First-principles data

Si2N2O [Cmc21], vacancy of O next to a vacancy of Si, charge -2, atom: N with 2 Si at 1.62 Å, 1.9 Å from the defect | r²SCAN ΔSCF (remark: such values missed their lab check) | binding-energy shift of the N 1s photoemission peak from its position in the defect-free material -4.16 eV | N 1s initial-state CLS vs. defect-free bulk -3.91 eV | final-state contribution to the N 1s core-level shift relative to the perfect crystal -0.25 eV
(110) face of bare tungsten, ordered monolayer of the carboxylic acid C9H18O2 (R-COOH → RCOO* + ½ H2, R = octyl), 3.54 molecules per nm², 1 per cell | rev-vdW-DF2 (remark: this kind of calculation missed its lab check; a carboxylate has bent over, and binds through its carbon too) | monolayer thickness (top atom of the uncoated surface to top atom of the molecules, excluding H) 8.3 Å
fluorite calcium fluoride, substitutional Si on the F site | r²SCAN | nearest-neighbor Si-F distance (charge state +5) 1.69 Å | Δr(Si) from the lattice site, q = +5 1.74 Å | nearest-neighbor Si-F distance (charge state +3) 1.71 Å | Δr(Si) from the lattice site, q = +3 2.08 Å | nearest-neighbor Si-F distance (charge state +2) 1.77 Å | Δr(Si) from the lattice site, q = +2 1.84 Å
cubic zirconium nitride (ZrN) [Fm-3m, No. 225], substitutional Sn on the Zr site | optB86b-vdW on r²SCAN geometries (remark: not checked against measurements) | E_sol(Sn), μ_Sn = E_bulk(Sn), μ_Zr = E_bulk(Zr) 6.28 eV
generalized stacking fault at half of the 1/6[11-2] displacement on (111) in a random fcc Cu0.917Au0.083 alloy, without segregation | PBEsol on r²SCAN geometries (remark: not checked against measurements) | GSFE 170 mJ/m²
O atom in an interstitial site of the asymmetric 64° (8 -9 1 12)/(3 2 -5 -18) GB in hcp Ru, site ranked 3 of 159 from the most stable by a learned potential, 0.8 solute atoms per nm² | RPBE (remark: not checked against measurements) | solute energy relative to that at its most favourable site in bulk Ru (negative values indicate a segregation tendency) -2.31 eV
monoclinic hafnium oxide, H interstitial adjacent to substitutional N on the O site, on the O site with 4 Hf neighbours at a mean 2.20 Å, net spin 1 μB at charge -1 and 0 μB at charge -2, in a metastable form at charge -1 | DD-r²SCAN + one-dimensional multiphonon theory with HSE06 coupling (remark: one charge is never the lowest (negative U); the pair isn't bound at some charges; depends on where the coupling is taken; such values missed their lab check badly, and real capture can be far faster) | direct non-radiative multiphonon capture cross-section for electrons at 300 K, defect initially in charge state -1 1.3e-19 cm²
a-Ga2O3, O atom (bonded to 3 Ga at 1.84 to 2.15 Å), defect-free, quenched sample 4 | HSE06 on r²SCAN geometries (remark: such values missed their lab check; a learned potential made the glass) | ¹⁷O NMR quadrupolar coupling parameter C_Q 4.31 MHz